Calculations on Sn2CAs4 (Aea2, orthorhombic) with DFT (PBEsol) yield a softest optical mode frequency at q = 0 (negative if unstable) of 30.95 cm⁻¹.
With HSE06 hybrid DFT, we obtain for HfMoSi2C4 (P3m1, trigonal) (biaxially strained by -1% in the (0001) plane) a calculated Eg of 0.00 eV.
Calculations on TiClI3 (P63mc, hexagonal) with HSE06+D3 yield a calculated Eg of 2.89 eV.
With DFT (PBEsol), we obtain for Ca2AlBiO6 (I4/m, tetragonal) a ΔHf of -2.32 eV per atom.